- BaCoO3 in Pm-3m: r2SCAN meta-GGA energy of formation -1.9 eV per atom
- ZnNi2ZrO5 in C2: r2SCAN+U energy of formation -2.0 eV per atom
- BeAlAsTe in R3m: r2SCAN meta-GGA energy of formation -0.5 eV per atom
- copper peroxide in Pnnm: r2SCAN+U energy of formation -0.4 eV per atom
- Fe3TiO6 in Cm: r2SCAN+U energy of formation -2.0 eV per atom
- ScMoSbO6 in P-1: r2SCAN+rVV10 energy of formation -2.4 eV per atom
- In3Te4Br in C2: r2SCAN+rVV10 energy of formation -0.5 eV per atom
- LiLa2TaO6 in P21/c: r2SCAN meta-GGA energy of formation -3.4 eV per atom
- LaMnSbTe in P4/nmm: r2SCAN+rVV10 energy of formation -1.0 eV per atom
- Au2RuMoO6 in P3: r2SCAN meta-GGA energy of formation -1.2 eV per atom
- cadmium telluride in Pbca: r2SCAN meta-GGA energy of formation -0.5 eV per atom [observed: CdTe (F-43m): formation enthalpy -102 kJ/mol (298 K)]
- PrTm4OsTe4 in Cm: r2SCAN+rVV10 energy of formation -1.2 eV per atom
- SrZn2O3 in Immm: r2SCAN meta-GGA energy of formation -2.1 eV per atom
- V2SiO4 in Pmma: r2SCAN+U energy of formation -2.6 eV per atom
- Gd2MnCrO6 in P21/c: r2SCAN+U energy of formation -3.1 eV per atom
- Nb2VO5 in Cc: r2SCAN+U energy of formation -2.7 eV per atom
- NiPd2Cu2Au in P4/mmm: r2SCAN meta-GGA energy of formation -0.1 eV per atom
- TaNb3Mn8Sn4 in Pm-3m: DFT (PBEsol) energy of formation 0.0 eV per atom
- Re3Ge in Pm-3n: r2SCAN meta-GGA energy of formation 0.5 eV per atom
- TaNbS in P4/nmm: r2SCAN+rVV10 energy of formation -0.8 eV per atom
- ZnBe3Mo4N8 in Pm: DFT (PBEsol) energy of formation -0.8 eV per atom
- linnaeite (tricobalt tetrasulfide): r2SCAN meta-GGA energy of formation -0.5 eV per atom [observed: formation enthalpy -359.2 kJ/mol (298 K)]
- TaVWCrAgAl in P4/nmm: r2SCAN meta-GGA energy of formation -0.1 eV per atom
- Fe2Al5Ge3 in Cm: r2SCAN meta-GGA energy of formation 0.0 eV per atom
- Ba3RuO5 in P4/mmm: r2SCAN meta-GGA energy of formation -2.4 eV per atom
- Mo9Si in P2/m: r2SCAN meta-GGA energy of formation 0.0 eV per atom
- BaY2WTe6 in P-1: r2SCAN meta-GGA energy of formation -1.2 eV per atom
- CuSnP in P-3m1: r2SCAN+rVV10 energy of formation 0.0 eV per atom
- PtMoS4 in P312: r2SCAN+rVV10 energy of formation -0.7 eV per atom
- CrGe4 in Pmma: r2SCAN meta-GGA energy of formation 0.1 eV per atom
- Tl5PbSi3 in Cmce: r2SCAN meta-GGA energy of formation 0.0 eV per atom
- CrAu7Bi in C2/m: r2SCAN meta-GGA energy of formation 0.0 eV per atom